r²SCAN run on Sr6MgAg in I4/mmm, (100) surface plane, 14.3 Å thick film finished: surface energy = 0.4 J/m2
r2SCAN+D4+SOC run on Fr5HF4 in I4/m, (100) surface, 9.7 Å film finished: surface energy = 0.2 J/m2
HSE06 run on ScAgZn2 in Fm-3m, (110) surface plane, 13.5 Å thick film (remark: doubtful: it includes the strain energy of another functional's geometry) finished: surface energy = 1.2 J/m2
r²SCAN run on Zr3CAs in Cmcm, (110) surface plane, 10.0 Å thick film finished: surface energy = 2.3 J/m2
PBEsol run on TaWGe2Si2 in P4/mmm, (110) surface plane, 6.9 Å thick film finished: surface energy = 2.2 J/m2
r2SCAN+D3(BJ)+SOC run on ZrTa8Nb2 in C2/m, (001) surface plane, 14.3 Å thick film (remark: doubtful: it includes the strain energy of another functional's geometry) finished: surface energy = 3.1 J/m2
r²SCAN run on BaSrGe3 in Cmcm, (001) surface plane, 8.4 Å thick film finished: surface energy = 0.5 J/m2
PBEsol run on Co5Pd in P-3m1, (10-10) surface plane, 4.4 Å thick film finished: surface energy = 2.5 J/m2
MS1 run on TaAs2 in I4/mmm, (110) surface plane, 9.6 Å thick film (remark: doubtful: it includes the strain energy of another functional's geometry) finished: surface energy = 0.7 J/m2
r²SCAN run on LiLaAg2P2 in P-3m1, (10-10) surface plane, 14.8 Å thick film (remark: doubtful: it includes the strain energy of another functional's geometry) finished: surface energy = 1.2 J/m2
r2SCAN+D3(BJ) run on BaAl2Te4 in P4/nbm, (100) surface plane, 8.4 Å thick film (remark: doubtful: it includes the strain energy of another functional's geometry) finished: surface energy = 0.3 J/m2
PBEsol run on Mg2Zr2Ti in I4/mmm, (110) surface plane, 8.5 Å thick film finished: surface energy = 1.5 J/m2
PBEsol run on Mg3Tb in Fm-3m, (110) surface plane, 5.1 Å thick film finished: surface energy = 0.9 J/m2
PBEsol run on Mg2Ga in P-62m, (10-10) surface plane, 14.0 Å thick film finished: surface energy = 0.7 J/m2
PBEsol run on Pt4NiAg in P4/mmm, (110) surface plane, 7.8 Å thick film finished: surface energy = 2.1 J/m2
r²SCAN run on Ni2Cu in I41/amd, (001) surface, 10.5 Å film finished: surface energy = 2.1 J/m2
HSE06 run on SrAu2AgZn2 in P-3m1, (10-10) surface, 7.7 Å film (remark: doubtful: it includes the strain energy of another functional's geometry) finished: surface energy = 1.0 J/m2
TM run on perovskite LuGaO3, (100) surface plane, 11.0 Å thick film (remark: doubtful: it includes the strain energy of another functional's geometry) finished: surface energy = 1.6 J/m2
LDA run on Fe4PtNi in Pmmm, (110) surface plane, 6.2 Å thick film (remark: doubtful: it includes the strain energy of another functional's geometry) finished: surface energy = 2.8 J/m2
r²SCAN run on Mg2PdGa3 in P6_3/mmc, (10-10) surface plane, 4.5 Å thick film finished: surface energy = 0.9 J/m2
HSE06 run on Y5SnS4 in I4/m, (001) surface, 11.2 Å film (remark: doubtful: it includes the strain energy of another functional's geometry) finished: surface energy = 0.5 J/m2
r2SCAN+SOC run on BaCu2Si in Pmmn, (010) surface plane, 13.1 Å thick film (remark: doubtful: it includes the strain energy of another functional's geometry) finished: surface energy = 0.9 J/m2
optB88-vdW run on InAlS2 in C2, (100) surface plane, 5.0 Å thick film (remark: doubtful: it includes the strain energy of another functional's geometry) finished: surface energy = 0.3 J/m2
HSE06 run on Ag2SnTe3 in Cmc2_1, (110) surface plane, 13.5 Å thick film finished: surface energy = 0.2 J/m2